compound	symmetry	system	functional	remark	result
Cd6HgS6Se	R3m	-	DFT-r2SCAN	-	ΔE_f -0.73 eV/atom
AlO3Si	P-31m	-	DFT-r2SCAN	doubtful	CBM effective mass 2.42 m0
La4O2STe3	Cm	-	DFT-PBEsol	-	polycrystalline P-wave velocity 3.851 km/s; aggregate shear-wave velocity V_S 1.843 km/s; elastic Debye temperature θ_D 208.5 K
BGa4P5	R3m	-	AM05	doubtful: it includes the strain energy of another functional's geometry	ΔE_f -0.26 eV/atom
NbC (niobium carbide)	Pm-3m	-	optB88-vdW	-	density of states within about 0.2 eV of the Fermi energy 1.038 states/eV per atom
Pt4Ag3	I4/mmm	-	PET-OMat-S (machine-learned potential)	without LO-TO splitting	highest-frequency Γ mode without LO–TO splitting 173 cm-1
Pb-Sn compound Pb7Sn3	C2/m	-2% biaxial strain parallel to (001)	DFT (LDA)	-	density of states within about 0.2 eV of the Fermi energy 0.488 states/eV per atom
CdSc2SeTe3	P1	-	vdW-DF2	-	CBM effective mass 0.57 m0
Hf-Nb-Pd compound HfNb5Pd2	Immm	-2% biaxial strain parallel to (100)	DFT-PBEsol	-	atomic volume 16.9 Å^3/atom
Zr2SiGeTeSe	Pmm2	-	DFT-r2SCAN	-	atomic volume 21.3 Å^3/atom
Sr3BiBr3	Pm-3m	-	SG4	without LO-TO splitting	highest-frequency Γ mode without LO–TO splitting 154 cm-1
AsGaInP	Pmm2	lattice fixed to that of InAlPAs	DFT-PBEsol	-	theoretical direct band gap 0.260 eV
lanthanum titanium tin carbide LaTi2SnC	P4/mmm	-	DFT-PBEsol	-	atomic volume 19.2 Å^3/atom
AsLa2Se	P4/mmm	-	DFT-PBEsol	-	density of states within about 0.2 eV of the Fermi energy 0.389 states/eV per atom; avg. Fermi velocity v_F 6.603 10⁵ m/s; G_H 41.77 GPa; isotropic Young's modulus in the Voigt–Reuss–Hill (VRH) scheme 105.8 GPa; elastic constant C11 128.4 GPa; elastic constant C12 78.35 GPa
Br3H2I2In	P1	-	HSE06+D3(BJ)	-	ΔE_f -0.65 eV/atom
Cd2VO4	C2/m	-	DFT-r2SCAN	-	highest Γ-point phonon frequency of the simulation cell 706.0 cm-1; maximum spin magnetic moment on a single atom 0.871 μ_B